clean RuAl(110), C atom (bonded to 3 H and C; one of 4 alike) of intact adsorbed SiH3(NiPr2), surface concentration Γ = 1.00 nm⁻² by RPBE ΔSCF on r2SCAN+rVV10 geometries (remark: not checked against measurements; at best metastable, as a reacted form is lower; the hole is probably overscreened in this small cell) => EB(C 1s) + Φ(adsorbate-free surface) − EB(C 1s, C bonded to 3 H and C in SiH3(NiPr2) gas) -0.71 eV